At the DFT-PBEsol level, an ordered alloy with Pd on 1 of 16 Cu sites in Cu [Fm-3m] (neutral Cu15Pd cell of symmetry Im-3m, in tension along [110], other stresses relaxed) (remark: not checked against measurements; earlier instabilities weren't tested; too small to tell from the k-mesh's error) shows a change in ideal tensile strength relative to the pure host of -1.9 %.